First-principles data

* Sn3Se4 (R-3m), neutral Se vacancy defect (6-fold site), 28-atom cell, Se-rich: vdW-DF-C09 (remark: doubtful: it includes the strain energy of another functional's geometry) formation energy E_f 1.29 eV
* ordered In0.25Ga0.75As (Pmm2), neutral Cu interstitial defect, 32-atom cell, from the pure elements: PET-OMat-S (machine-learned potential) formation energy E_f 1.28 eV
* IGZO (R3m), neutral N interstitial defect, 28-atom cell, from the pure elements: vdW-DF-C09 (remark: doubtful: it includes the strain energy of another functional's geometry) formation energy E_f 4.42 eV
* In7As5Sb2 (Immm), neutral As vacancy defect (site 1 of 3), 28-atom cell, from the pure elements: PBEsol formation energy E_f 0.24 eV
* Al6Ga2Sr (P4/mmm), neutral Al antisite on the Ga site, 36-atom cell, from the pure elements: HSE06 (remark: doubtful: it includes the strain energy of another functional's geometry) formation energy E_f 0.41 eV
* Sc6As5Te (C2/m), neutral Te antisite on the Sc site (site 2 of 2), 36-atom cell, from the pure elements: HSE06 (remark: doubtful: it includes the strain energy of another functional's geometry) formation energy E_f 5.74 eV
* CuNiCo (P4mm), neutral Co antisite on the Ni site (next to 4 Cu and 8 Ni), 54-atom cell, from the pure elements: BEEF-vdW (remark: doubtful: it includes the strain energy of another functional's geometry) formation energy E_f 0.22 eV
* Sn2Ge3SiN8 (R3m), neutral Sn vacancy (6-fold site), 28-atom cell, from the pure elements: HSE06 (remark: doubtful: it includes the strain energy of another functional's geometry) formation energy E_f 7.37 eV